Computed values

| crystal | symmetry | system | method | result |
|---|---|---|---|---|
| clinopyroxene MgGeO3 | C2/c | gap: HSE06, wavelength: 1550, height: 310 | r2SCAN+U with the gap of HSE06, with independent particles | highest principal refractive index at 1550 nm 1.76 |
| OsNb8 | No. 139 | (332) surface plane | r2SCAN | work function 3.8 eV |
| NiInSb | F-43m | (110) surface, no spin | LDA | surface energy 0.8 J/m2 |
| Al10ZnO16 | No. 160 | - | r2SCAN | net moment 0.0 μB/atom |